Computed values

formula & space group & functional & K0 [GPa] & measured \\
\hline
aluminum arsenide & - & PBE+D3 & 70 & bulk modulus 77 GPa (zincblende) \\
MoSiO4 & Cmmm & PET-OMAD-S (machine-learned potential) & 276 & - \\
orthorhombic Hf2SnGeO8 & No. 71 & DFT (PBEsol) & 215 & - \\
Si4Ge2CSn & Pm & PET-MAD-S 1.6 (machine-learned potential) & 82 & - \\
hexagonal TaNb5N6 & No. 189 & PET-OMAD-S (machine-learned potential) & 298 & - \\
Pt3Pd3GeSi2 & Amm2 & PET-MAD-S 1.6 (machine-learned potential) & 128 & - \\
tetragonal CaZn2Ge2 & No. 129 & PET-OMAD-S (machine-learned potential) & 67 & - \\
cubic CsRb3H4 & No. 221 & SevenNet-0+D3(BJ) (machine-learned potential) & 15 & - \\